Simulation summary

Sr3MgCo2O6 (strontium magnesium cobalt oxide) (space group C2, monoclinic) by DFT-HSE06 (remark: not the ground state) => cell volume per atom 15.3 Å³ per atom
Ga2NSb (space group P-4m2, tetragonal) by DFT-PBEsol => cell volume per atom 18.7 Å³ per atom
α-quartz GeO2 (space group P3121), +3% biaxial strain in the (0001) plane by DD-RSH-CAM => theoretical E_g (direct) 8.058 eV; vs expt.: unstrained GeO2 (hexagonal, quartz type, P3121): band gap 6.6 eV
intermetallic Mg2PtAg (space group P4/mmm, tetragonal) by PET-OMAD-S (machine-learned potential) => stiffness matrix element C44 60.54 GPa, Hill-averaged Poisson ratio 0.324, longitudinal wave speed c_L in a polycrystal 3.878 km/s, transverse acoustic velocity v_T in polycrystalline form 1.981 km/s, Debye temperature Θ_D from the average sound velocity 259.4 K